{"formula": "LuAlGa2O6", "sg": "Cm", "xc": "DFT (PBE)", "remark": "doubtful: it includes the strain energy of another functional's geometry", "E_mix (ref. AlGa₃O₆ and Lu₃AlO₆, both Cm) [meV/atom]": 50.21}
{"formula": "lutetium aluminum gallium oxide (Lu₂AlGaO₆)", "sg": "Cm, No. 8", "xc": "MACE-MPA-0 (machine-learned potential)", "remark": "doubtful: the cell and its end members may not have kept one structure", "E_mix (ref. AlGa₃O₆ and Lu₃AlO₆, both Cm) [meV/atom]": 8.744}